DFT results

LAK on r2SCAN geometries gives yttrium-doped InP (F-43m) with a dopant concentration of 3.1×10²⁰ atoms/cm³ (1.56% of the indium replaced) (periodic dopant array, charge state q = 0, cell fixed to the undoped r2SCAN+rVV10 lattice, no SOC) (remark: not checked against measurements) a change in VBM energy due to doping, with the host atom cores as reference of -0.027 eV, a spectral weight retained by the valence band edge of 98 %, an Y-projected weight of the valence-band edge of 0.8 %, a CBM energy of the doped crystal relative to the pristine CBM, after alignment at the host cores of 0.025 eV, a remaining spectral weight at the bottom of the conduction band of 98 % and an Y-projected weight of the conduction-band edge of 0.1 %.

optB88-vdW//rev-vdW-DF2 predicts that the reaction Ir(CH2CHCHCH2)Cp(g) + 1/2 CH3CH2OH(g) → Ir(s) + CpH(g) + CH2CHCHCH2(g) + 1/2 CH3CHO(g) (remark: this method missed its lab check, putting depositions too far uphill) has an electronic contribution to the reaction energy of -0.30 eV, a Δ_rG at 200 °C, p_i = 1 bar for every gas of -1.31 eV, a Δ_rG at 300 °C, p_i = 1 bar for every gas of -1.50 eV and a Δ_rG at 400 °C, p_i = 1 bar for every gas of -1.69 eV.

r2SCAN+rVV10 gives NH2 on β-Si3N4(0001) (6.0 Cl/nm², 6.0 NH/nm²) (molecular adsorbate, areal density 0.67 nm⁻²) (remark: at best metastable, as a reacted form is lower in r2SCAN+rVV10) a deformation energy of the surface of 0.12 eV, a molecular deformation energy on adsorption of 0.01 eV, an E_int between the deformed adsorbate and surface of -0.30 eV, a nonlocal dispersion contribution to the adsorption energy of -0.12 eV, a ΔZPE of adsorption of 0.09 eV and a highest harmonic ν̃ of the adsorbate of 3459 cm⁻¹.

TASK predicts that a Ga vacancy near the interface of SiO2 on the polar faces of GaN (in GaN, 1.2 Å from interface 2 (GaN (000-1), N face, against SiO2), 4 N neighbours) (remark: one site in one model; a metastable level in HSE06; the defect moves or rebonds away from this site; includes a wider rearrangement of the stack; not converged with the cell's size; the same calculation in HSE06 missed its lab check) has an E(0/-1) − E_V, with E_V of GaN of 2.14 eV and an E(0/-2) − E_V, with E_V of GaN of 1.73 eV.

HSE06 predicts that Si on As's site next to a vacancy of Ga in zinc-blende GaAs in F-43m (charge -1, spin 1/2, about Cs symmetry, nucleus: Si with 3 Ga at 2.40 Å, part of the defect, 4.15 Å from the atom with the most spin) (remark: this charge is never the stable one) has a spin density integrated over the atom's Voronoi cell of -0.003 electrons and a spin-up minus spin-down p occupation in the atom's PAW sphere of -0.001 electrons.

rev-vdW-DF2 predicts that solid C2H9B3Cl2N4 (SMILES CN(C)B1NB(Cl)NB(Cl)N1) (P-1 phase, molecular solid, 4 formula units in each primitive cell) (remark: this method missed its lab check on differences between like compounds; melting and decomposition are ignored; a very soft mode may overstate the entropy and pressure; this functional's sublimation energies depend on the pseudopotentials) has a base-10 logarithm of the vapor pressure in Pa at 25 °C of -0.9, a base-10 logarithm of the vapor pressure in Pa at 50 °C of 0.4, a base-10 logarithm of the vapor pressure in Pa at 100 °C of 2.4, a base-10 logarithm of the vapor pressure in Pa at 150 °C of 4.0 and a sublimation temperature T_sub at a vapour pressure of 1 mmHg of 364 K.

HSE06 gives aluminum replacing zirconium paired with fluorine replacing oxygen (AlZr–FO) in monoclinic zirconia in P21/c, #14 (charge +1, spin 1/2, on the O site with 3 Zr at a mean 2.09 Å, about C1 symmetry, nucleus: O with 3 Zr at 2.05 to 2.17 Å, 2.74 Å from the atom with the most spin) (remark: a lower, rearranged state exists) a spin-up minus spin-down p occupation in the atom's PAW sphere of 0.041 electrons.

RPBE//r2SCAN+rVV10 gives the etch step *PtF5 + *F → PtF6(g) (the Pt is an adatom, and takes F from the terrace) on Pt(111) with 3.7×10¹⁴ cm⁻² F adsorbed on the terrace (1.07 nm^2 surface supercell) (remark: not checked against measurements) an E_rxn to the adsorbed product (lowest-energy configuration found) of -0.47 eV.

rev-vdW-DF2 gives the decomposition MoO(OH)Br2* → MoOBr2* + OH* on MoSi2(110) (tetragonal, Mo/Si-terminated) a r(Mo···O) of the scissile bond in the transition structure of 2.59 Å, an absolute value of the transition-state imaginary frequency, frozen slab of 121 cm⁻¹, a net Bader charge of the adsorbate at the transition state of -2.31 e and a ΔE_ZPE‡ for the forward reaction of 0.00 eV.

r2SCAN+rVV10 gives Pd4 cluster on Ag(111) (lowest-energy structure found, unreacted with the surface) (remark: this method missed its lab check; rests on an intact structure that is metastable against reacting with the surface; this method wrongly makes the bulk metal magnetic) an E_f/atom, referenced to the bulk metal of 0.89 eV.

rev-vdW-DF2 gives an ordered monolayer of the sulfonic acid C4H10O3S (R-SO3H → RSO3* + H*, R = butyl, H* on a surface anion) on bare tetragonal SrTiO3(001), SrO-ended (3.3 molecules per nm², 1 per cell) (remark: this kind of calculation missed its lab check) a height of the monolayer's topmost atom above that of the uncoated surface, excluding hydrogen atoms of 5.3 Å.

r2SCAN+rVV10 gives a gain peak (mostly the O-H stretch of OH bonded to two Zn) in the infrared difference spectrum (after less before, reacting groups only, field normal to the surface, 20 cm-1 line width) of the step O-H* + O-SiH2(NEt2)* → (O)2SiH2* + HNEt2 (earlier: SiH2(NEt2)2 binds at O-H and loses NEt2 as HNEt2) on amorphous InGaZnO4 with a surface OH density of 6.9 nm⁻² (supercell cross-section 1.2 nm²) (remark: not checked against measurements; one small patch, and a learned potential made the glass; the product may have lower forms) a height-matched single-line IR intensity gained per simulation cell of 31 km/mol.